Calculated properties

r²SCAN gives monoclinic CaTaBO₅ (No. 15) a NN B–O separation of 1.50 Å, a NN Ta–O separation of 1.92 Å and a NN Ca–O separation of 2.19 Å. r²SCAN+U gives rhombohedral bismuth ferrite (No. 160) a density of states effective mass for electrons of 1.9 m_0, a conduction band effective density of states Nc at 300 K of 6.5e+19 cm⁻³, an energy distance to the next-lowest conduction band with the same spin orientation of 0.21 eV, a mh of 1.4 m_0, a mdh* of 4.1 m_0 and an effective density of states for holes at T = 300 K of 2.1e+20 cm⁻³. HSE06 predicts that rhombohedral In₃Zr₃TiS₈ (indium zirconium titanium sulfide) (No. 166) has a largest sphere-integrated Ti moment magnitude of 0.78 Bohr magnetons. r²SCAN predicts that orthorhombic KTa₃O₆(TeO₃)₂ (No. 57) has an effective electron mass in the c direction of 0.65 m_0, an effective mass of electrons along the crystallographic a axis of 4.9 m_0 and an electron effective mass along b of 6.3 m_0. r²SCAN gives orthorhombic SrNi₂Zn₂ intermetallic (No. 70) a worst-axis resistivity scaling figure of merit ρ0 × λ of 29.5 ×10⁻¹⁶ Ω m². r²SCAN predicts that orthorhombic VFeRuIr intermetallic (No. 47) has a magnitude of the Fe spin magnetic moment with spin-orbit coupling of 2.89 Bohr magnetons. r²SCAN predicts that monoclinic ScAg₃Au intermetallic (No. 8) has an interband ε2 at 3 eV of 12 and an interband ε2 at 5 eV of 6.6. r²SCAN gives tetragonal CuAu₆Al intermetallic (No. 139) a mean Bader charge on copper atoms of 0.32 e, a mean Bader charge on gold atoms of -0.39 e and a mean Bader charge on aluminum atoms of 2.02 e.